DFT results

K2CaC2O6 (space group R-3m) (+3% biaxial strain in the (0001) plane) was studied in r²SCAN, where its E(ε) − E(0) equals 9.258 meV/atom and its ⟨σ$_∥$⟩ (tension positive) equals 3.618 GPa.
Within LDA, a freestanding sheet of Sb$_2$Se$_2$Te (biaxially strained in plane by -1.5%) is found to have an E(ε) − E(0) of 4.002 meV/atom and a mean normal membrane stress (tension positive) of -1.540 N/m.
Within non-SCC DFTB (tight binding), SiO2 (space group P6422) (-1.6% biaxial strain in the (0001) plane) is found to have an E(ε) − E(0) of 2.875 meV/atom and a ⟨σ$_∥$⟩ (tension positive) of -2.199 GPa.
RbKCl2 (space group P4/mmm) (+1.5% uniaxial strain along [100]) was studied in MACE-MPA-0 (machine-learned potential), where its E(ε) − E(0) equals 0.576 meV/atom and its σ$_{uniaxial}$ (tensile > 0) equals 0.353 GPa.
InAlPSb (space group R3m) (+1.2% isotropic strain within the (0001) plane) was studied in PET-OMat-S (machine-learned potential), where its E(ε) − E(0) equals 2.126 meV/atom and its ⟨σ$_∥$⟩ (tension positive) equals 0.999 GPa.
Within PET-MAD-S 1.6 (machine-learned potential), PdPtSn$_8$ (space group C222) (under uniaxial strain of +3% in the [100] direction, other dimensions fixed) is found to have an E(ε) − E(0) of 5.962 meV/atom and a σ$_{uniaxial}$ (tensile > 0) of 2.550 GPa.
A freestanding sheet of Zr$_2$TaNbS$_4$Se$_4$ (biaxially strained in plane by -0.75%) was studied in r²SCAN, where its E(ε) − E(0) equals 1.451 meV/atom and its mean normal membrane stress (tension positive) equals -0.776 N/m.
zinc-blende GaSb (space group F-43m) (+3% uniaxial strain along [111]) was studied in GGA-PBEsol, where its E(ε) − E(0) equals 7.186 meV/atom and its σ$_{uniaxial}$ (tensile > 0) equals 2.710 GPa.
Within GGA-PBEsol, K$_2$TaVO$_6$ (space group Amm2) (-0.75% isotropic strain within the (001) plane) is found to have an E(ε) − E(0) of 1.380 meV/atom and a ⟨σ$_∥$⟩ (tension positive) of -2.435 GPa.
Ba2ZrTiO6 (space group P4/mmm) (+4.5% shear strain between [001] and [110]) was studied in MACE-MPA-0 (machine-learned potential), where its E(ε) − E(0) equals 8.239 meV/atom and its shear stress equals 4.158 GPa.
Within GGA-PBEsol, CuAgBr$_2$ (space group R3m) (under uniaxial strain of -3% in the [0001] direction, other dimensions fixed) is found to have an E(ε) − E(0) of 5.296 meV/atom and a σ$_{uniaxial}$ (tensile > 0) of -2.199 GPa.
Within GGA-PBEsol, ScInGa$_2$O$_6$ (space group R3) (+0.75% isotropic strain within the (0001) plane) is found to have an E(ε) − E(0) of 1.330 meV/atom and a ⟨σ$_∥$⟩ (tension positive) of 2.869 GPa.